1. free h-BN monolayer in vacuum, recoil ejection of B from the surface, initial kinetic energy 20.46 eV on the highest B atom (B-N bonds to the surface: 3), velocity 50° from the outward normal at a random open azimuth, 4.06 nm² cell, 0 K, one trajectory: r2SCAN molecular dynamics normal component of the B kinetic energy after 82.53 fs 0.08 eV